- PbSi₅Ge₆ (space group P3m1), bismuth incorporated on the germanium sublattice (Bi_{Ge}) (site 2 of 6), 1 in 18: LDA (remark: doubtful: it includes the strain energy of another functional's geometry) substitution energy 1.34 eV
- BaNbMnAs2 (space group I-4m2): PBEsol lattice constant a 3.981 Å, lattice constant c 13.72 Å, density 6.642 g/cm³, mean distance to the nearest neighbour 2.711 Å, shortest distance between two atoms 2.548 Å
- γ-GaSe (space group R3m), 2D slab, 3 layers: PBE0@PBE ionization energy 6.03 eV; vs observed: GaSe (phase not stated): ionisation energy = 5.4 eV
- LiSbSn₂O₆ (space group R3): PBE lattice constant a 5.631 Å, lattice constant c 14.17 Å
- ordered AlP₀.₅As₀.₅ (space group R3m), (112̄0) slab, 3.9 Å film: HSE06 electron affinity 3.50 eV
- β-InSe, 2D slab, 1 layer: PBE+D3(BJ) ionization energy 6.00 eV
- GaIn₃P₂Sb₂ (space group Fmm2): PBEsol mean distance from Ga to its 4 nearest neighbours 2.517 Å
- BaYCu2O5 (space group P4/mmm): PBEsol density of states within about 0.4 eV of the Fermi level 0.457 states/eV per atom
- CdZn2Se3 (space group P3m1): PBE energy of formation -0.66 eV/atom
- stannite Cu2MnSnS4 (space group I-42m), Br substituting for S, 25% Br: LAK density of states within about 0.4 eV of the Fermi level 0.154 states/eV per atom, spin polarisation near the Fermi level 30.65 %, net spin moment of the cell 4.026 μB, largest spin moment on one atom 4.357 μB
- Cd₅ZnO₆ (space group P31m): PBEsol density 6.479 g/cm³, mean distance to the nearest neighbour 2.099 Å, lattice constant a 6.166 Å, lattice constant c 5.632 Å, mean distance from Cd to its 4 nearest neighbours 2.198 Å
- Cu, (0001)-oriented film, about 13 Å thick, with Ir for the outermost Cu: PBEsol work function 5.83 eV